First-principles data

Crystal & Space group & Case & Method & Result \\
\hline
NaZn$_2$AlTe$_4$ (sodium zinc aluminum telluride) & I$\bar{4}$2m & - & r2SCAN & calculated band gap 1.72 eV \\
Cs$_2$CoS$_2$F & P$\bar{3}$m1 & +1.5% axial strain in the [0001] direction & SOGGA11 & energy relative to the unstrained cell 0.696 meV/atom; uniaxial stress, positive in tension 0.820 GPa \\
intermetallic Ag$_3$Pd & Pm$\bar{3}$m & - & r2SCAN & lowest optical phonon at the zone centre (negative if imaginary) 115.4 cm⁻¹ \\
ZrSn$_2$S$_2$Se$_4$ & C2/m & - & HISS & calculated band gap 1.19 eV \\